DFT results

1. the reaction Ru(EtCp)(dmpd)(g) + 29/2 O2(g) → Ru(s) + 14 CO2(g) + 9 H2(g) + H2O(g), dmpd: 2,4-dimethylpentadienyl: ωB97M-V with measured sublimation enthalpies (remark: this method missed its lab check) Δ_rH(298 K) -59.59 eV
2. reaction Co(acac)2(g) + 4 SiH3Cl(g) → CoSi2(s) + 3/2 CH3CCC(CH3)O(g) + 2 SiCl2(g) + 5/2 CO(g) + 17/2 H2(g), acac: acetylacetonate: ωB97M-V with measured sublimation enthalpies and rev-vdW-DF2's formation energy of the solid (remark: this method missed its lab check) Δ_rH(298 K) 6.68 eV
3. reaction Ni(tmeda)Cl2(g) + 2/3 NH3(g) → Ni(s) + tmeda(g) + 1/3 N2(g) + 2 HCl(g), tmeda: tetramethylethylenediamine: ωB97M(2) with measured sublimation enthalpies (remark: the same calculation in ωB97M-V missed its lab check) Δ_rH(298 K) 1.79 eV
4. reaction Co(acac)2(g) → Co(s) + 3 C2H4(g) + 4 CO(g) + H2(g), acac: acetylacetonate: ωB97M(2) with measured sublimation enthalpies (remark: the same calculation in ωB97M-V missed its lab check) Δ_rH(298 K) 5.11 eV